Computed values

[r2SCAN+rVV10//PBE0-D3(BJ)] gas-phase reaction CH3C(CH3)C(CH3)CH3 → CH3C(CH3)CCH3 + CH3 (remark: not checked against measurements): reaction enthalpy at 298 K = 367.3 kJ/mol
[TASK on r2SCAN geometries] germanium-doped GaAs (F-43m) with a dopant concentration of 8.1×10²⁰ atoms/cm³ (3.7% of the gallium replaced), periodic dopants in the neutral charge state, lattice vectors of the r2SCAN-relaxed undoped host, spin-orbit effects omitted (remark: not checked against measurements; its carriers are neither clearly free nor bound; the conduction band edge is ill-defined): shift on doping of the lowest level into which the conduction band edge splits = -0.458 eV, spectral weight of the lowest level into which the conduction band edge splits = 36 %, shift on doping of the second-lowest level into which the conduction band edge splits = 0.106 eV, spectral weight of the second-lowest level into which the conduction band edge splits = 63 %
[CCSD(T)//ωB97X-D3(BJ)] Br atom elimination from AsCl2Br upon gas-phase electron capture to leave the AsCl2⁻ anion (remark: not checked against measurements; a ground state's spin is unsure): thermochemical threshold energy at 0 K = 0.74 eV
[harmonic transition-state theory on r2SCAN+rVV10//rev-vdW-DF2] elementary step CF3C(O)CC(CF)O* + * → CF2C(O)CC(CF)O* + F* on Cu(111) (remark: the same calculation in rev-vdW-DF2 missed its lab check on barriers): log10 of the forward rate constant in s⁻¹ (200 °C) = 5.0, log10 of the forward rate constant in s⁻¹ (300 °C) = 6.4, log10 of the forward rate constant in s⁻¹ (400 °C) = 7.4, log10 of the backward rate constant in s⁻¹ (300 °C, per site at unit coverages) = 9.5
[DFT-PBEsol] Si-doped polar orthorhombic Hf0.5Zr0.5O2 (Pca2₁) with Si on 6.25% of cation sites, (001) film with ε_xx = ε_yy = -3% in the film plane, one quasirandom Hf15Zr15Si2O64 supercell, monodomain, index 1 for the long axis, index 3 for the polarization direction relative to fluorite (remark: not checked against measurements; functionals disagree widely): piezoelectric constant e33 = 0.00 C/m²
[DFT-r2SCAN] substitutional F at the O site in a-InGaZnO with In:Ga:Zn = 1:4:1, n-type limit (E_F at the CBM), ½F2 and ½O2 reservoirs, O site with pre-defect bonds Ga–O 1.85, 1.90, 2.13 Å and Zn–O 2.20 Å (remark: a learned potential made the glass; not checked against measurements; one site in one model; in a larger cell the conduction band may take its electrons): formation energy (charge -1) = 1.04 eV
[DD-r2SCAN] 4H-silicon carbide (space group P63mc, #186), beryllium-for-carbon substitution, C(k) site, total magnetization 2 μ_B (q = 0) and 1 μ_B (q = -1) (remark: the same atoms are lower as another defect; the spin is unsure; such barriers missed their lab check, and real ones can be far lower): Marcus capture barrier (electron capture at charge 0) = 0.85 eV, Marcus capture barrier (hole capture at charge -1) = 1.05 eV
[DFT-HSE06] bixbyite yttrium oxide, magnesium-for-yttrium substitution, Wyckoff 24d, CN = 6 (O), d_avg = 2.28 Å (remark: the host's gap may be too narrow; not checked against measurements): transition level above valence band (+2/+1) = 0.68 eV, transition level below conduction band (+2/+1) = 4.97 eV, transition level above valence band (+1/-1) = 1.19 eV, transition level below conduction band (+1/-1) = 4.46 eV
[DFT-PBEsol] polar orthorhombic (Pca21) Hf0.5Zr0.5O2 with Gd on 6.25% of the cation sites and compensating vacancies on 1.56% of the O sites, film orientation (001), -1% biaxial strain, single quasi-random Hf15Zr15Gd2O63 supercell, lowest unconstrained path located for switching 32 formula units (remark: not checked against measurements): switching barrier = 29.5 meV per formula unit
[HSE06 on r2SCAN geometries] interstitial In atom in a-SiOₓ (x = 1.5), charge +3, Fermi level at the gap centre, ⟨lowest-energy site⟩ averaged over the simulation cells (remark: not checked against measurements; the glass is a bond-switching model): solution energy (against a free In atom) = 3.68 eV
[DD-r2SCAN] monoclinic HfO2 (space group P21/c), Mn on Hf's site, net spin 3 μB at charge 0 and 4 μB at charge -1 (remark: the host also self-traps holes; from an extrapolated curve; such barriers missed their lab check, and real ones can be far lower): classical capture barrier from the configuration-coordinate curves (hole capture at charge -1) = 0.27 eV
[PBEsol ΔSCF on r2SCAN+rVV10 geometries] TiSi2(001) (Strukturbericht C54, clean surface), Si atom (bonded to 3 H and N; one of 2 alike) of intact adsorbed trisilylamine, 0.64 nm⁻² coverage (remark: its lab check passed, but had no case like this; the thin slab distorts; the surface is metastable, as it has a lower form; at best metastable, as a reacted form is lower; a bond of the surface opens): core-level Si 2p3/2 binding energy (from the Fermi level, calibrated to one measured line) = 101.33 eV, core-level Si 2p3/2 binding-energy shift (relative to the substrate's own line) = 2.17 eV
[r2SCAN+rVV10] amorphous Al2O3 surface bearing 7.2 OH groups per nm², HfCl4 adsorbed on a full inhibitor layer of (dimethylamino)trimethylsilane (bound by SiMe3(NMe2) + H* → SiC3H9* + C2H7N; 2.7 per nm²), less one molecule per cell,, lateral cell area: 1.11 nm² (remark: one patch of a glass that a learned potential made; the slab has a lower form): shortest distance from the molecule's Cl to the surface's H = 2.12 Å, shortest distance from the molecule's Hf to the surface's O = 2.18 Å, height of the precursor's Hf above the undisturbed layer's top heavy atom = -1.3 Å, net Bader charge of the adsorbed molecule = -0.06 e
[LAK] barium magnesium silicide (BaMg2Si2) (space group I4/mmm, #139), cell and coordinates from the r²SCAN meta-GGA: ballistic conductance per area (across the (001) plane) = 0.0745 ×10¹⁵ S/m², ballistic conductance per area (across the (100) plane) = 0.0917 ×10¹⁵ S/m², ballistic conductance per area (across the (110) plane) = 0.0929 ×10¹⁵ S/m², ballistic conductance per area (across the (101) plane) = 0.0922 ×10¹⁵ S/m², ballistic conductance per area (across the (111) plane) = 0.0925 ×10¹⁵ S/m²
[optB88-vdW//rev-vdW-DF2] surface-bound SiHN(CH3)2 on (210)-oriented TiSi (silicon termination, axial lengths b < c < a) (remark: the same calculation in rev-vdW-DF2 missed its lab check): formation energy (against CH4(g), NH3(g), SiH4(g) and H2(g)) = 0.32 eV
[rev-vdW-DF2] Zn_Ge in free-standing puckered monolayer GeSe (remark: such values missed their lab check): transition level above valence band (0/-1) = 1.40 eV, transition level below conduction band (0/-1) = -0.21 eV, transition level relative to the vacuum level (0/-1) = -3.31 eV
[LAK ΔSCF on r2SCAN geometries] amorphous In-Ga-Zn oxide (In:Ga:Zn = 1:2:1), O atom (neighbours Ga at 1.87 Å (which has 4 O), In at 2.05 Å (4 O), In at 2.22 Å (6 O); 2.31 Å from the defect) at an O vacancy holding one H (charge +1; as H on metal; the missing O was bonded to 3 In and 1 Ga; nearest metals In at 1.9 Å, In at 2.5 Å, In at 2.6 Å, Ga at 2.7 Å and Zn at 3.0 Å) (remark: not checked against measurements; a learned potential made the glass; includes a lasting rearrangement of the glass; without the cell's charged background, about 0.2 eV higher per unit of positive charge): core-level O 1s binding-energy shift (relative to its element's mean in the defect-free film) = 0.25 eV
[PBEsol ΔSCF on r2SCAN+rVV10 geometries] bare Mo(110) slab, Cl atom (in Cl3MoO; bonded to Mo, and to 3 Mo of the surface) of the adsorbed product of the step MoOCl4 → MoOCl3* + Cl*, 0.89 nm⁻² coverage (remark: not checked against measurements; the product may have lower forms): core-level Cl 2p3/2 binding-energy shift (relative to Cl bonded to Mo in gaseous MoOCl4, after adding the adsorbate-free surface's work function) = -1.49 eV
[HSE06 ΔSCF on r2SCAN geometries] amorphous multicomponent oxide with In, Ga and Zn cations in a mole ratio of 10:1:1, metal atom (of those within 4 Å) whose 1s level changes most at interstitial H (charge +1) (remark: not checked against measurements; a learned potential made the glass): scatter (1σ) of the core-level Zn 2p binding-energy shift (over 5 sites where that is Zn) = 0.19 eV
[HSE06 on r2SCAN+rVV10 geometries] wurtzite-structure Al0.67Sc0.33N with 8.33% of its cation sites occupied by B, film orientation (0001), -1% biaxial strain, single quasi-random Al28Sc16B4N48 supercell, lowest unconstrained path located for switching 48 formula units: computed band gap (at the transition state) = 3.81 eV
[HSE06 on r2SCAN geometries] GaAs (gallium arsenide) (space group F-43m, #216), (111) extrinsic stacking fault (remark: not checked against measurements): fault energy = 43.4 mJ/m²
[DFT-PBEsol] TiO2 (anatase, 8 f.u. cell, 5 Hf in place of Ti), SG P2, 1 SQS cell, unstressed, ideal-anatase axes a ≤ b, 1 domain, 0 K, const. strain (remark: the same calculation in r2SCAN+rVV10 missed its lab check): lowest principal static permittivity = 17.1, middle principal static permittivity = 23.4, highest principal static permittivity = 25.0
[r2SCAN + transition-state theory with r2SCAN vibrations] rhodium silicide (Rh2Si) (space group Pnma, #62), stoichiometric composition (remark: this method missed its lab check on diffusion in compounds; a lower path may exist): Arrhenius activation energy at 300 °C of the net-transport (not tracer) diffusivity of whole formula units (along c) = 4.05 eV, log10 of the net-transport (not tracer) diffusivity of whole formula units in cm²/s at 100 °C (along c) = -54.5, log10 of the net-transport (not tracer) diffusivity of whole formula units in cm²/s at 300 °C (along c) = -35.4, log10 of the net-transport (not tracer) diffusivity of whole formula units in cm²/s at 400 °C (along c) = -30.1, prefactor of the net-transport (not tracer) diffusivity of whole formula units (along c) = 2 cm²/s, activation volume of the net-transport (not tracer) diffusivity of whole formula units (along c) = 1.29 atomic volumes
[RPBE//rev-vdW-DF2] an adlayer of AlCl on Ir(111), 1.03 nm² cell (remark: not checked against measurements; lies above a mixture of thinner and denser layers in rev-vdW-DF2): mean adsorption energy per adsorbate (negative if bound) (2.9 per nm²) = -3.11 eV, mean adsorption energy per adsorbate (negative if bound) (3.9 per nm²) = -3.03 eV, mean adsorption energy per adsorbate (negative if bound) (4.8 per nm²) = -3.01 eV, mean adsorption energy per adsorbate (negative if bound) (6.8 per nm²) = -3.03 eV